PtNiGeSi in Pmn21
functional: DFT-PBEsol
DOS at the Fermi level: 0.308 states/eV per atom